DFT results

amorphous Ta$_{2}$O$_{5}$ network, reaction Ta-O + NH3 → Ta-NH2 + H-O of one molecule with one Ta-O bond, at one 2.04 Å bond picked for a low transition state, with the attacked Ta bonded to 6 O, and the leaving O to 2 Ta at an angle of 110° to the bond, with the molecule beside it, before it reacts by r2SCAN+rVV10 (remark: a learned potential made the glass; other bonds change too) => Bader charge of the attacked Ta 2.98 e, Bader charge of the leaving O -1.17 e, Bader charge of the molecule's N -1.28 e, Bader charge of the transferred H 0.42 e
amorphous Ta3N5, reaction Ta-N + HF → Ta-F + H-N of one molecule with one Ta-N bond, at one 2.08 Å bond picked for a low transition state, with the attacked Ta bonded to 6 N, and the leaving N to 3 Ta at angles of 90° and 100° to the bond, before the molecule comes by r2SCAN+rVV10 (remark: a learned potential made the glass) => Bader charge of the attacked Ta 2.56 e, Bader charge of the leaving N -1.49 e